Calculated properties

r2SCAN+rVV10 run on L12 ScPt3 finished: volumetric mass density = 16.82 g/cm³, formation energy ΔE_cp relative to the most competing phases = -137 meV/atom, crystal binding energy relative to isolated atoms = 6.76 eV per atom, density of states at the Fermi level = 0.72 per eV per atom
DFT (r2SCAN) run on triclinic TiTaSbO6 (space group #2) finished: volumetric mass density = 6.70 g/cm³, formation energy ΔE_cp relative to the most competing phases = 8 meV/atom, crystal binding energy relative to isolated atoms = 6.27 eV per atom
DFT (r2SCAN) run on rhombohedral BaNb2V2O11 (space group #166) finished: volumetric mass density = 3.96 g/cm³, formation energy ΔE_cp relative to the most competing phases = -15 meV/atom, crystal binding energy relative to isolated atoms = 6.35 eV per atom
DFT-PBEsol run on orthorhombic TbTi4N6 (space group #63) finished: volumetric mass density = 6.36 g/cm³, formation energy ΔE_cp relative to the most competing phases = -5 meV/atom, density of states at the Fermi level = 0.20 per eV per atom
DFT (r2SCAN) run on tetragonal BaCdBi2 (space group #139) finished: volumetric mass density = 8.07 g/cm³, formation energy ΔE_cp relative to the most competing phases = -13 meV/atom, crystal binding energy relative to isolated atoms = 2.58 eV per atom, density of states at the Fermi level = 0.15 per eV per atom; vs experiment: density 8.27 g/cm³ (SrZnBi2 type, single crystal, X-ray density, X-ray diffraction)
r2SCAN+rVV10 run on Cu2CdSiSe2S2 (space group C2) finished: volumetric mass density = 4.98 g/cm³, formation energy ΔE_cp relative to the most competing phases = 12 meV/atom, crystal binding energy relative to isolated atoms = 3.79 eV per atom
r2SCAN+rVV10 run on AgAl15Bi8As8 (space group C2) finished: volumetric mass density = 5.37 g/cm³, formation energy ΔE_cp relative to the most competing phases = 105 meV/atom, crystal binding energy relative to isolated atoms = 3.46 eV per atom, density of states at the Fermi level = 0.12 per eV per atom
DFT (r2SCAN) run on trigonal Sr4Ni3O9 (space group #150) finished: volumetric mass density = 5.57 g/cm³, formation energy ΔE_cp relative to the most competing phases = 2 meV/atom, crystal binding energy relative to isolated atoms = 5.05 eV per atom
DFT (r2SCAN) run on Li2CdGeS4 (space group Pmn21) finished: volumetric mass density = 3.19 g/cm³, formation energy ΔE_cp relative to the most competing phases = -10 meV/atom, crystal binding energy relative to isolated atoms = 3.48 eV per atom
DFT (r2SCAN) run on orthorhombic ScCo2Ga3 (space group #63) finished: volumetric mass density = 7.05 g/cm³, formation energy ΔE_cp relative to the most competing phases = 75 meV/atom, crystal binding energy relative to isolated atoms = 4.01 eV per atom, density of states at the Fermi level = 0.48 per eV per atom
DFT (r2SCAN) run on Ti7Al24Sb (space group P4/mmm) finished: volumetric mass density = 3.57 g/cm³, formation energy ΔE_cp relative to the most competing phases = 88 meV/atom, crystal binding energy relative to isolated atoms = 4.11 eV per atom, density of states at the Fermi level = 0.26 per eV per atom
DFT (r2SCAN) run on monoclinic Dy2MgZrO6 (space group #14) finished: volumetric mass density = 7.33 g/cm³, formation energy ΔE_cp relative to the most competing phases = 48 meV/atom
r2SCAN+rVV10 run on orthorhombic AgGaP2Se6 (space group #61) finished: volumetric mass density = 4.62 g/cm³, formation energy ΔE_cp relative to the most competing phases = -15 meV/atom, crystal binding energy relative to isolated atoms = 3.23 eV per atom; vs experiment: AgGaP2Se6 (β, trigonal): density 5.05 g/cm³ (calculated from lattice parameters, X-ray density)
DFT (r2SCAN) run on monoclinic Hf4CuGe4 (space group #12) finished: volumetric mass density = 11.36 g/cm³, formation energy ΔE_cp relative to the most competing phases = 18 meV/atom, crystal binding energy relative to isolated atoms = 5.65 eV per atom, density of states at the Fermi level = 0.36 per eV per atom
DFT (r2SCAN) run on tetragonal SrAu2Ga2 (space group #129) finished: volumetric mass density = 9.65 g/cm³, formation energy ΔE_cp relative to the most competing phases = -21 meV/atom, crystal binding energy relative to isolated atoms = 3.50 eV per atom, density of states at the Fermi level = 0.41 per eV per atom
DFT (r2SCAN) run on monoclinic BaAs3 (space group #12) finished: volumetric mass density = 5.35 g/cm³, formation energy ΔE_cp relative to the most competing phases = -18 meV/atom, crystal binding energy relative to isolated atoms = 3.43 eV per atom, density of states at the Fermi level = 0.05 per eV per atom